[LDA] BiNbO4 [P-1], Sr substituting for Bi (6-fold site), 25% Sr (remark: doubtful: the moment doesn't fit the electron count, so bands are partly filled on this k-mesh): net spin moment of the cell = 0.613 μB, largest spin moment on one atom = 0.107 μB
[MACE-MPA-0 (machine-learned potential)] Mn₃Co₄Al [I4/mmm], substitutional Zn impurity at the Al site, 1 in 4: substitution energy = 1.31 eV
[HLE17] Ga₃PAs₂ [Pm]: computed widest gap near the Fermi level = 1.024 eV, computed gap between filled and empty levels = 1.024 eV
[HSE] MgMn₂Pd₅ [C2/m], substitutional Ag impurity at the Pd site (next to 2 Mg, 4 Mn and 6 Pd), 1 in 20: density of states within about 0.4 eV of the Fermi level = 0.237 states/eV per atom, spin polarisation near the Fermi level = 0.85 %, net spin moment of the cell = 0.106 μB, largest spin moment on one atom = 4.437 μB
[SevenNet-l3i5 (machine-learned potential)] NaAg3TiTe4 [P-43m], Hg substituting for Ag, 1 in 12: substitution energy = 0.23 eV
[r2SCAN+D3(BJ)] HfTaSe₂Te₂ [P-1], neutral antisite Te on the Se sublattice (next to 2 Hf and 1 Ta), 24-atom cell, from the pure elements: defect formation energy = 0.88 eV
[WC] (10-10)-oriented Ti₃Co₂Cu₃ surface [P-62m], 16.8 Å film: density of states within about 0.2 eV of the Fermi level = 0.785 states/eV per atom
[HISS] (11-20)-oriented Ti₂RhN surface [R-3m], 8.7 Å film: density of states within about 0.2 eV of the Fermi level = 0.554 states/eV per atom
[r²SCAN] (110)-oriented antifluorite Li₂S surface, 16.1 Å film: surface energy = 0.60 J/m2
[GGA-PBEsol] Ta₂O₅ [Pmmn], substitutional Pt impurity at the Ta site, 12.5% Pt: computed widest gap near the Fermi level = 1.165 eV, computed gap between filled and empty levels = 0.000 eV; vs expt.: undoped Ta2O5 (phase not stated): band gap 3.9 eV
[AM05] (100)-oriented BaCuPS₄ surface [I-4], 6.8 Å film: ionization energy = 5.08 eV
[HSEsol+SOC] (010)-oriented Ba₂CaIn₂Sb₄ surface [C2/m], 7.7 Å film (remark: doubtful: this k-mesh is coarse for a metal): work function = 3.63 eV